ZnSrAsF (No. 129), F_{As} center by HSE06 hybrid DFT (remark: further charges may be stable) => (0/+2) defect level above the top of the valence band 0.25 eV, (0/+2) defect level below the bottom of the conduction band 1.25 eV